Calculations on Rb$_2$Te$_2$Zn (Pmmn) with r²SCAN+rVV10 yield a min. optical phonon freq. (Γ point) of 32 cm^-1 and a highest phonon frequency at Γ with the non-analytical term correction of 241 cm^-1.
Calculations on H$_4$Si$_5$ (Imma) with r²SCAN+rVV10, averaged at 300 K yield a mean hole effective mass m$_h$* of 0.35 m_e.